Computed values

* BaCaSiBi [Pmmm]: DFT-PBEsol bulk modulus B 38 GPa
* hexagonal YAgSi [P6̄m2, hexagonal]: DFT (r2SCAN) bulk modulus B 81 GPa
* Al2HfO5 [C2/c]: SevenNet-0 (machine-learned potential) bulk modulus B 191 GPa
* rhombohedral TlPbTeI [R3m, rhombohedral]: DFT-PBEsol bulk modulus B 26 GPa
* hexagonal ZrTa₂AlC₂ [P6₃mc, hexagonal]: MACE-MPA-0 (machine-learned potential) bulk modulus B 201 GPa
* cubic TaMoNiAl [F4̄3m, cubic]: hybrid DFT (HSE06) bulk modulus B 200 GPa
* orthorhombic ordered Mg₀.₅Zn₀.₅S₀.₇₅Te₀.₂₅ [Amm2, orthorhombic]: hybrid DFT (HSE06) bulk modulus B 57 GPa
* Al3GaSnAs2Se [Cm]: DFT-PBEsol bulk modulus B 59 GPa
* PtCdAg2 [P4mm]: DFT-PBEsol bulk modulus B 135 GPa
* cubic Mg₃GaN [Pm3̄m, cubic]: SevenNet-l3i5 (machine-learned potential) bulk modulus B 89 GPa
* monoclinic Mg₂SnHg₃Se₃Te₃ [Cm, monoclinic]: PET-MAD-S 1.6 (machine-learned potential) bulk modulus B 33 GPa
* CoNi5Al2 [I4/mmm]: hybrid DFT (HSE06) (remark: doubtful) bulk modulus B 184 GPa
* rhombohedral BaCoF₆ [R3̄m, rhombohedral]: DFT-PBEsol (remark: doubtful) bulk modulus B 57 GPa
* monoclinic Ba₃Mg₂As₄ [C2/m, monoclinic]: DFT-PBEsol bulk modulus B 43 GPa
* tetragonal Ga₂SiSe [I4̄2d, tetragonal]: DFT-PBEsol bulk modulus B 63 GPa
* tetragonal ordered Mg₀.₂₅Cd₀.₂₅Zn₀.₅Te [I4̄2m, tetragonal]: PET-OMAD-S (machine-learned potential) bulk modulus B 42 GPa
* PtAl4Ge [P4/mmm]: PET-OMat-S (machine-learned potential) bulk modulus B 86 GPa
* MgPtO3 [R3c]: DFT-PBEsol bulk modulus B 196 GPa
* hexagonal SrAg₂Sn₃ [P6/mmm, hexagonal]: hybrid DFT (HSE06) bulk modulus B 53 GPa
* tetragonal Na₂BaP₂ [I4/mmm, tetragonal]: DFT-PBEsol bulk modulus B 38 GPa
* tetragonal ordered Hf₀.₂₅Ti₀.₇₅Zn [I4/mmm, tetragonal]: DFT-PBEsol bulk modulus B 121 GPa
* rhombohedral Gd₂Ru₃Pt [R3̄m, rhombohedral]: SevenNet-0 (machine-learned potential) bulk modulus B 171 GPa
* hexagonal LaPt₄Zn [P6̄m2, hexagonal]: PET-MAD-S 1.6 (machine-learned potential) bulk modulus B 166 GPa
* Ca2TiGeO6 [Fm-3m]: DFT (LDA) bulk modulus B 213 GPa
* hexagonal MoNiRu [P6̄m2, hexagonal]: DFT-PBEsol bulk modulus B 280 GPa
* YPt4Ag [F-43m]: PET-MAD-S 1.6 (machine-learned potential) bulk modulus B 162 GPa
* tetragonal Pt₂AgAu₅ [I4/mmm, tetragonal]: hybrid DFT (HSE06) bulk modulus B 164 GPa
* trigonal InGa₃Al₂Sb₆ [P3m1, trigonal]: DFT-PBEsol bulk modulus B 50 GPa
* hexagonal TaWSe₂Te₂ [P6̄m2, hexagonal]: optB88-vdW bulk modulus B 40 GPa
* K3RbLi2Bi2 [Pm]: DFT-PBEsol bulk modulus B 14 GPa
* HfZr3I8 [R3m]: rVV10 bulk modulus B 32 GPa
* In2Al4P3Sb3 [P3m1]: DFT-PBEsol bulk modulus B 58 GPa